| Crystal | Space group | System | Method | DOS near E$_F$ (about ±0.4 eV) [states/eV per atom] |
|---|---|---|---|---|
| tetragonal AgCu$_2$Ga$_2$ | P4/mbm | zinc incorporated on the copper sublattice, 1 in 12 | BEEF-vdW | 0.226 |
| tetragonal TiTa$_2$ | I4/mmm | hafnium incorporated on the tantalum sublattice, 1 in 18 | BLYP | 1.579 |
| trigonal Si$_{11}$C | P3m1 | - | r²SCAN+rVV10 | 0.062 |
| BaCa2Mg2In2 | R-3m | Ge substituting for In, 1 in 8 | r²SCAN | 0.458 |